DFT results

Ga(NMe2)3 adsorbed on bare Cu(111), coverage 0.67 per nm², intact by vdW-DF2 → shortest Ga-Cu bond length between adsorbate and surface 2.61 Å